{"formula": "(Mg, Ta)-codoped t-Hf0.5Zr0.5O2 (P42/nmc) with dopants on 3.12% and 6.25% of cation sites, respectively", "case": "zero external stress, random alloy modelled by one Zr15Hf14Ta2MgO64 SQS", "xc": "DFT-LDA", "remark": "not checked against measurements; the tetragonal cell is distorted, and is tetragonal only on average", "shortest cell edge in the pseudocubic setting [Å]": 5.021, "second-longest pseudocubic lattice parameter [Å]": 5.021, "maximum pseudocubic lattice parameter [Å]": 5.115}
{"formula": "(Ga, V) co-doped monoclinic HfO2 (P21/c) with 9.38% Ga and 9.38% V on the cation sites", "case": "zero external stress, random alloy modelled by one Hf26Ga3V3O64 SQS", "xc": "DFT-LDA", "remark": "not checked against measurements", "shortest cell edge in the pseudocubic setting [Å]": 5.016, "second-longest pseudocubic lattice parameter [Å]": 5.044, "maximum pseudocubic lattice parameter [Å]": 5.251}
{"formula": "antipolar o-ZrO2 (Pbca) with 3.12% Zn cation substitution compensated by 1.56% vacancies on the O sublattice", "case": "film constrained in plane to the (001) net of the polar phase, biaxially strained by 0%, own lowest-energy orientation, alloy modeled by one Zr31ZnO63 SQS", "xc": "DFT-LDA", "remark": "not checked against measurements", "shortest cell edge in the pseudocubic setting [Å]": 4.992, "second-longest pseudocubic lattice parameter [Å]": 5.014, "maximum pseudocubic lattice parameter [Å]": 5.206}
{"formula": "antipolar orthorhombic (Pbca) Hf0.5Zr0.5O2", "case": "clamped to the polar phase's (011) plane at -3% biaxial strain, in its own lowest orientation, one quasi-random Hf16Zr16O64 cell", "xc": "DFT (PBEsol)", "remark": "not checked against measurements", "shortest cell edge in the pseudocubic setting [Å]": 5.021, "second-longest pseudocubic lattice parameter [Å]": 5.047, "maximum pseudocubic lattice parameter [Å]": 5.085}
{"formula": "polar orthorhombic (Pca21) Hf0.5Zr0.5O2 with Ca on 6.25% of the cation sites and compensating vacancies on 3.12% of the O sites", "case": "film constrained in plane to the (111) net of the polar phase, biaxially strained by +2%, own lowest-energy orientation, alloy modeled by one Hf15Zr15Ca2O62 SQS", "xc": "DFT (PBEsol)", "remark": "not checked against measurements", "shortest cell edge in the pseudocubic setting [Å]": 5.083, "second-longest pseudocubic lattice parameter [Å]": 5.127, "maximum pseudocubic lattice parameter [Å]": 5.279}
{"formula": "antipolar orthorhombic (Pbca) HfO2 with Er on 6.25% of the cation sites and compensating vacancies on 1.56% of the O sites", "case": "clamped to the polar phase's (001) plane at 0% biaxial strain, in its own lowest orientation, one quasi-random Hf30Er2O63 cell", "xc": "r2SCAN+rVV10", "remark": "not checked against measurements", "shortest cell edge in the pseudocubic setting [Å]": 5.032, "second-longest pseudocubic lattice parameter [Å]": 5.060, "maximum pseudocubic lattice parameter [Å]": 5.244}
{"formula": "monoclinic (P21/c) HfO2 with Be on 3.12% of the cation sites and compensating vacancies on 1.56% of the O sites", "case": "clamped to the polar phase's (111) plane at -2% biaxial strain, in its own lowest orientation, one quasi-random Hf31BeO63 cell", "xc": "DFT (r2SCAN)", "remark": "not checked against measurements; the monoclinic phase is strongly distorted", "shortest cell edge in the pseudocubic setting [Å]": 5.055, "second-longest pseudocubic lattice parameter [Å]": 5.135, "maximum pseudocubic lattice parameter [Å]": 5.320}
{"formula": "HfO2 in the orthorhombic Pbcn structure with 12.5% Ce substitution on the cation sublattice", "case": "film constrained in plane to the (111) net of the polar phase, biaxially strained by +2%, own lowest-energy orientation, alloy modeled by one Hf28Ce4O64 SQS", "xc": "DFT (PBEsol)", "remark": "not checked against measurements", "shortest cell edge in the pseudocubic setting [Å]": 5.058, "second-longest pseudocubic lattice parameter [Å]": 5.234, "maximum pseudocubic lattice parameter [Å]": 5.525}
{"formula": "antipolar o-ZrO2 (Pbca) with 12.5% Gd cation substitution compensated by 3.12% vacancies on the O sublattice", "case": "film constrained in plane to the (111) net of the polar phase, biaxially strained by -2%, own lowest-energy orientation, alloy modeled by one Zr28Gd4O62 SQS", "xc": "r2SCAN+rVV10", "remark": "not checked against measurements", "shortest cell edge in the pseudocubic setting [Å]": 5.094, "second-longest pseudocubic lattice parameter [Å]": 5.129, "maximum pseudocubic lattice parameter [Å]": 5.215}
{"formula": "tetragonal (P42/nmc) ZrO2 with Sc on 6.25% of the cation sites and H on 3.12% of the anion sites", "case": "stress-free, one quasi-random Zr30Sc2O62H2 cell", "xc": "DFT (PBEsol)", "remark": "not checked against measurements", "shortest cell edge in the pseudocubic setting [Å]": 5.064, "second-longest pseudocubic lattice parameter [Å]": 5.064, "maximum pseudocubic lattice parameter [Å]": 5.163}
{"formula": "tetragonal (P42/nmc) ZrO2 with Eu on 12.5% of the cation sites and compensating vacancies on 3.12% of the O sites", "case": "stress-free, one quasi-random Zr28Eu4O62 cell", "xc": "r2SCAN+rVV10", "remark": "not checked against measurements", "shortest cell edge in the pseudocubic setting [Å]": 5.143, "second-longest pseudocubic lattice parameter [Å]": 5.145, "maximum pseudocubic lattice parameter [Å]": 5.173}
{"formula": "(Ba, W) co-doped monoclinic Hf0.5Zr0.5O2 (P21/c) with 3.12% Ba and 3.12% W on the cation sites", "case": "zero external stress, random alloy modelled by one Hf15Zr15BaWO64 SQS", "xc": "r2SCAN+rVV10", "remark": "not checked against measurements", "shortest cell edge in the pseudocubic setting [Å]": 5.128, "second-longest pseudocubic lattice parameter [Å]": 5.229, "maximum pseudocubic lattice parameter [Å]": 5.262}
{"formula": "(Mg, Ta)-codoped t-HfO2 (P42/nmc) with dopants on 3.12% and 6.25% of cation sites, respectively", "case": "zero external stress, random alloy modelled by one Hf29Ta2MgO64 SQS", "xc": "r2SCAN+rVV10", "remark": "not checked against measurements", "shortest cell edge in the pseudocubic setting [Å]": 5.041, "second-longest pseudocubic lattice parameter [Å]": 5.045, "maximum pseudocubic lattice parameter [Å]": 5.182}
{"formula": "antipolar o-HfO2 (Pbca) with 6.25% Y cation substitution compensated by 1.56% vacancies on the O sublattice", "case": "film constrained in plane to the (111) net of the polar phase, biaxially strained by -1%, own lowest-energy orientation, alloy modeled by one Hf30Y2O63 SQS", "xc": "r2SCAN+rVV10", "remark": "not checked against measurements", "shortest cell edge in the pseudocubic setting [Å]": 5.016, "second-longest pseudocubic lattice parameter [Å]": 5.053, "maximum pseudocubic lattice parameter [Å]": 5.207}
{"formula": "antipolar o-HfO2 (Pbca) with 6.25% Nd cation substitution compensated by 1.56% vacancies on the O sublattice", "case": "film constrained in plane to the (111) net of the polar phase, biaxially strained by +2%, own lowest-energy orientation, alloy modeled by one Hf30Nd2O63 SQS", "xc": "DFT (PBEsol)", "remark": "not checked against measurements", "shortest cell edge in the pseudocubic setting [Å]": 5.089, "second-longest pseudocubic lattice parameter [Å]": 5.101, "maximum pseudocubic lattice parameter [Å]": 5.277}
{"formula": "antipolar o-Hf0.75Zr0.25O2 (Pbca) with 3.12% Sr cation substitution compensated by 1.56% vacancies on the O sublattice", "case": "zero external stress, random alloy modelled by one Hf23Zr8SrO63 SQS", "xc": "r2SCAN+rVV10", "remark": "not checked against measurements", "shortest cell edge in the pseudocubic setting [Å]": 5.006, "second-longest pseudocubic lattice parameter [Å]": 5.084, "maximum pseudocubic lattice parameter [Å]": 5.245}
{"formula": "t-phase ZrO2 (P42/nmc) doped with 6.25% Y (cation-site basis) and 3.12% H (anion-site basis)", "case": "zero external stress, random alloy modelled by one Zr30Y2O62H2 SQS", "xc": "DFT-LDA", "remark": "not checked against measurements", "shortest cell edge in the pseudocubic setting [Å]": 5.041, "second-longest pseudocubic lattice parameter [Å]": 5.048, "maximum pseudocubic lattice parameter [Å]": 5.107}
{"formula": "Hf0.5Zr0.5O2 + 12.5 at.% Ti (cation basis), orthorhombic Pbca, antipolar", "case": "film constrained in plane to the (001) net of the polar phase, biaxially strained by 0%, own lowest-energy orientation, alloy modeled by one Hf14Zr14Ti4O64 SQS", "xc": "DFT (r2SCAN)", "remark": "not checked against measurements", "shortest cell edge in the pseudocubic setting [Å]": 4.977, "second-longest pseudocubic lattice parameter [Å]": 5.009, "maximum pseudocubic lattice parameter [Å]": 5.266}
{"formula": "monoclinic (P21/c) ZrO2 with Mg on 6.25% of the cation sites and Mo on 6.25% of the cation sites", "case": "stress-free, one quasi-random Zr28Mg2Mo2O64 cell", "xc": "r2SCAN+rVV10", "remark": "not checked against measurements", "shortest cell edge in the pseudocubic setting [Å]": 5.106, "second-longest pseudocubic lattice parameter [Å]": 5.205, "maximum pseudocubic lattice parameter [Å]": 5.273}
{"formula": "polar orthorhombic (Pca21) Hf0.5Zr0.5O2 with Mg on 6.25% of the cation sites and compensating vacancies on 3.12% of the O sites", "case": "film constrained in plane to the (111) net of the polar phase, biaxially strained by -2%, own lowest-energy orientation, alloy modeled by one Hf15Zr15Mg2O62 SQS", "xc": "DFT (r2SCAN)", "remark": "not checked against measurements", "shortest cell edge in the pseudocubic setting [Å]": 5.032, "second-longest pseudocubic lattice parameter [Å]": 5.052, "maximum pseudocubic lattice parameter [Å]": 5.204}
{"formula": "polar orthorhombic (Pca21) ZrO2 with Sn on 6.25% of the cation sites", "case": "clamped to the polar phase's (111) plane at 0% biaxial strain, in its own lowest orientation, one quasi-random Zr30Sn2O64 cell", "xc": "DFT (PBEsol)", "remark": "not checked against measurements", "shortest cell edge in the pseudocubic setting [Å]": 5.045, "second-longest pseudocubic lattice parameter [Å]": 5.070, "maximum pseudocubic lattice parameter [Å]": 5.266}
{"formula": "(Y, P) co-doped monoclinic HfO2 (P21/c) with 3.12% Y and 3.12% P on the cation sites", "case": "zero external stress, random alloy modelled by one Hf30YPO64 SQS", "xc": "DFT (r2SCAN)", "remark": "not checked against measurements", "shortest cell edge in the pseudocubic setting [Å]": 5.131, "second-longest pseudocubic lattice parameter [Å]": 5.170, "maximum pseudocubic lattice parameter [Å]": 5.352}
{"formula": "Y,Mo co-doped antipolar orthorhombic Pbca ZrO2 with 6.25% Y and 3.12% Mo on the cation sites", "case": "zero external stress, random alloy modelled by one Zr29Y2MoO64 SQS", "xc": "DFT (PBEsol)", "remark": "not checked against measurements", "shortest cell edge in the pseudocubic setting [Å]": 5.034, "second-longest pseudocubic lattice parameter [Å]": 5.083, "maximum pseudocubic lattice parameter [Å]": 5.254}
{"formula": "P42/nmc-phase ZrO2 whose cation sites are 12.5% Tb and whose O sites are 3.12% vacant, the vacancies compensating the dopant", "case": "zero external stress, random alloy modelled by one Zr28Tb4O62 SQS", "xc": "r2SCAN+rVV10", "remark": "not checked against measurements", "shortest cell edge in the pseudocubic setting [Å]": 5.134, "second-longest pseudocubic lattice parameter [Å]": 5.135, "maximum pseudocubic lattice parameter [Å]": 5.164}
{"formula": "polar orthorhombic (Pca21) HfO2 with Y on 6.25% of the cation sites and Ta on 6.25% of the cation sites", "case": "clamped to the polar phase's (001) plane at 0% biaxial strain, in its own lowest orientation, one quasi-random Hf28Y2Ta2O64 cell", "xc": "DFT (PBEsol)", "remark": "not checked against measurements", "shortest cell edge in the pseudocubic setting [Å]": 5.029, "second-longest pseudocubic lattice parameter [Å]": 5.053, "maximum pseudocubic lattice parameter [Å]": 5.235}
{"formula": "Pbcn-phase HfO2 with In substituting 6.25% of the cations, compensated by O vacancies at 1.56% of O sites", "case": "film constrained in plane to the (001) net of the polar phase, biaxially strained by 0%, own lowest-energy orientation, alloy modeled by one Hf30In2O63 SQS", "xc": "r2SCAN+rVV10", "remark": "not checked against measurements", "shortest cell edge in the pseudocubic setting [Å]": 5.028, "second-longest pseudocubic lattice parameter [Å]": 5.232, "maximum pseudocubic lattice parameter [Å]": 5.582}
{"formula": "polar orthorhombic (Pca21) ZrO2 with Er on 6.25% of the cation sites and compensating vacancies on 1.56% of the O sites", "case": "film constrained in plane to the (111) net of the polar phase, biaxially strained by 0%, own lowest-energy orientation, alloy modeled by one Zr30Er2O63 SQS", "xc": "DFT (PBEsol)", "remark": "not checked against measurements", "shortest cell edge in the pseudocubic setting [Å]": 5.065, "second-longest pseudocubic lattice parameter [Å]": 5.104, "maximum pseudocubic lattice parameter [Å]": 5.260}
{"formula": "antipolar o-Hf0.5Zr0.5O2 (Pbca) with 12.5% Y cation substitution compensated by 3.12% vacancies on the O sublattice", "case": "film constrained in plane to the (001) net of the polar phase, biaxially strained by +2%, own lowest-energy orientation, alloy modeled by one Hf14Zr14Y4O62 SQS", "xc": "DFT-LDA", "remark": "not checked against measurements", "shortest cell edge in the pseudocubic setting [Å]": 4.952, "second-longest pseudocubic lattice parameter [Å]": 5.137, "maximum pseudocubic lattice parameter [Å]": 5.299}
{"formula": "non-polar orthorhombic Hf0.5Zr0.5O2 (space group Pbcn) co-doped with 3.12 cat.% Zn and 3.12 cat.% W", "case": "zero external stress, random alloy modelled by one Hf15Zr15ZnWO64 SQS", "xc": "r2SCAN+rVV10", "remark": "not checked against measurements", "shortest cell edge in the pseudocubic setting [Å]": 4.945, "second-longest pseudocubic lattice parameter [Å]": 5.190, "maximum pseudocubic lattice parameter [Å]": 5.673}
{"formula": "P21/c ZrO2 with 12.5% of the cations replaced by Ho, charge-balanced by O vacancies at 3.12% site concentration", "case": "zero external stress, random alloy modelled by one Zr28Ho4O62 SQS", "xc": "hybrid DFT (HSE06)", "remark": "not checked against measurements", "shortest cell edge in the pseudocubic setting [Å]": 5.193, "second-longest pseudocubic lattice parameter [Å]": 5.222, "maximum pseudocubic lattice parameter [Å]": 5.345}
{"formula": "P21/c Hf0.5Zr0.5O2 with 6.25% of the cations replaced by Pr, charge-balanced by O vacancies at 1.56% site concentration", "case": "zero external stress, random alloy modelled by one Hf15Zr15Pr2O63 SQS", "xc": "hybrid DFT (HSE06)", "remark": "not checked against measurements", "shortest cell edge in the pseudocubic setting [Å]": 5.176, "second-longest pseudocubic lattice parameter [Å]": 5.215, "maximum pseudocubic lattice parameter [Å]": 5.345}
{"formula": "(Ba, W)-codoped t-Hf0.5Zr0.5O2 (P42/nmc) with dopants on 6.25% and 6.25% of cation sites, respectively", "case": "zero external stress, random alloy modelled by one Hf14Zr14Ba2W2O64 SQS", "xc": "hybrid DFT (HSE06)", "remark": "not checked against measurements; the tetragonal cell is distorted, and is tetragonal only on average", "shortest cell edge in the pseudocubic setting [Å]": 5.140, "second-longest pseudocubic lattice parameter [Å]": 5.158, "maximum pseudocubic lattice parameter [Å]": 5.232}